1. HfO2–ZrO2–TiO2 glass (42 mol% HfO2, 36 mol% ZrO2, 22 mol% TiO2): r2SCAN meta-GGA (remark: a learned potential made the glass) static dielectric constant 23.1
2. amorphous Si51Al49 oxynitride with 33% N: r²SCAN+rVV10 (remark: a learned potential made the glass) mass density ρm 2.910 g cm⁻³, modulus of elasticity 154 GPa, average cation coordination number 4.20, average bond distance 1.761 Å, formation energy E_f -2.38 eV/atom
3. Si0.7Ca0.3O0.96N0.49 glass: r²SCAN+rVV10 (remark: a learned potential made the glass) mass density ρm 2.837 g cm⁻³, modulus of elasticity 112 GPa, average cation coordination number 4.67, average bond distance 1.987 Å, formation energy E_f -2.45 eV/atom
4. SiO0.63N0.91 glass: r²SCAN with HSE06's shift (remark: a learned potential made the glass) calculated optical band gap (Tauc) 4.65 eV, n at 633 nm 1.810
5. SiO2–SrO–Al2O3–Sc2O3 glass (44.6 mol% SiO2, 41.1 mol% SrO, 8.6 mol% Al2O3, 5.7 mol% Sc2O3): r2SCAN meta-GGA (remark: a learned potential made the glass) energy of formation -3.202 eV/atom
6. amorphous As35Ag10Se55: r²SCAN with HSE06's shift (remark: a learned potential made the glass) n at 1550 nm 3.310
7. Si85B5O10 glass (at.%, mass density 2.318 g cm⁻³): r²SCAN+rVV10 (remark: a learned potential made the glass) modulus of elasticity 112 GPa, average bond distance 2.254 Å, formation energy E_f -0.137 eV/atom, pressure -0.34 GPa
8. Si0.94Al0.06O0.24N1.16 glass: r2SCAN meta-GGA (remark: a learned potential made the glass) static dielectric constant 8.22
9. Al2O3–SiO2–P2O5 glass (41.9 mol% Al2O3, 52.9 mol% SiO2, 5.1 mol% P2O5): r²SCAN with HSE06's shift (remark: a learned potential made the glass) calculated optical band gap (Tauc) 6.36 eV, n at 633 nm 1.552
10. HfO2–Al2O3–GeO2 glass (68.6 mol% HfO2, 16.3 mol% Al2O3, 15.1 mol% GeO2): r²SCAN+rVV10 (remark: a learned potential made the glass) mass density ρm 7.214 g cm⁻³, modulus of elasticity 134 GPa, average cation coordination number 5.58, average bond distance 2.003 Å, formation energy E_f -3.31 eV/atom
11. non-crystalline Co56Ga14B22C8 (at.%): r2SCAN meta-GGA (remark: a learned potential made the glass) mass density ρm 7.903 g cm⁻³, average coordination number 11.2, average bond distance 2.366 Å, formation energy E_f 0.0606 eV/atom
12. Si0.43La0.35Ta0.22O1.09N0.56 glass: a learned potential ρ_mass 5.522 g cm⁻³, number density of atoms 70.13 atoms/nm³, average cation coordination number 5.478
13. HfO2–SiO2–La2O3–TiO2 glass (57.1 mol% HfO2, 25.4 mol% SiO2, 5.8 mol% La2O3, 11.6 mol% TiO2): r²SCAN+rVV10 (remark: a learned potential made the glass) mass density ρm 6.639 g cm⁻³, modulus of elasticity 108 GPa, average cation coordination number 5.66, average bond distance 2.068 Å, formation energy E_f -3.49 eV/atom
14. amorphous In95Zn5 oxide: r2SCAN meta-GGA (remark: a learned potential made the glass) static dielectric constant 15.8
15. amorphous Lu37Hf34Ti29 oxide: r2SCAN meta-GGA (remark: a learned potential made the glass) static dielectric constant 18.5
16. amorphous In40Sn26Mg24Ga10 oxide: r²SCAN with HSE06's shift (remark: a learned potential made the glass) n at 633 nm 2.014